Calculated properties

According to OFR2, a Mn substitutional on Mo (Mn_Mo) in β-Mn-type Al2Mo3C (1 in 12) has a D(E) averaged from about 0.4 eV below to about 0.4 eV above EF of 0.607 states/eV per atom, a spin polarisation of the electronic states near the Fermi level of 2.83 %, a total spin moment ms of the cell of 3.002 Bohr magnetons and a maximum atom-resolved spin moment of 2.581 Bohr magnetons. At the r2SCAN+SOC level, Zn6Ag5Au (space group Cmmm, no. 65) shows a D(E) averaged from about 0.4 eV below to about 0.4 eV above EF of 0.233 states/eV per atom.